formula & symmetry & system & observed & theory & result \\
\hline
orthorhombic Cd2SeS & Pmc2_1, #26 & - & - & hybrid DFT (HSE06) & total magnetic moment per atom 0.00 μB/atom \\
orthorhombic potassium lutetium tin oxide K2Lu2SnO6 & Cmcm, #63 & - & - & r²SCAN, of the electrons alone, at long wavelengths & index of refraction 1.795; double refraction 0.228 \\
monoclinic Sb2AsS2 & C2/m, #12 & - & density = 5.21 g/cm³ (pääkkönenite, calculated from X-ray cell) & r²SCAN+D4 & ρ 5.15 g/cm³; signed distance to the hull of all other phases (positive above) -8 meV atom⁻¹ \\
half-Heusler ZnLiP & - & - & - & r²SCAN, with polar phonons by Feynman's polaron & large-polaron mass m_pol (electrons) 0.344 m_e \\
SrMg3Hg & P4/nmm & wavelength: 300, thickness: 10 & - & DFT (PBEsol) & chroma in the L*a*b* color space 6; integrated solar absorptance A_sol of an optically flat surface 22 %; visible light transmittance of a 10 nm thick film 23 %; width of the spectral range with hyperbolic behavior 0.00 eV \\
Dion–Jacobson Nb2BiCsO7 & - & - & - & hybrid DFT (HSE06) & static k value 24.3 \\
trigonal titanium tantalum sulfide Ti3Ta2S7 & P3m1, #156 & - & - & r²SCAN+D4 & ρ 5.79 g/cm³; signed distance to the hull of all other phases (positive above) 111 meV atom⁻¹; density of states at the Fermi energy 0.31 per eV per atom \\
rhombohedral lithium mercury phosphide Li4HgP2 & R3m, #160 & - & - & DFT (r2SCAN) & ρ 4.42 g/cm³; signed distance to the hull of all other phases (positive above) 24 meV atom⁻¹; E_coh per atom 2.54 eV atom⁻¹ \\